Computed values

compound	space group	case	functional	result
triclinic C4H8N2O2Se	P-1, #2	at p = 1.5 GPa	r2SCAN+D3(BJ)-ATM	volume 9 A^3/atom
monoclinic Ta8Nb2Ni	C2/m, #12	-	vdW-DF3-opt1	DOS near EF (about ±0.4 eV) 1.090 states/eV per atom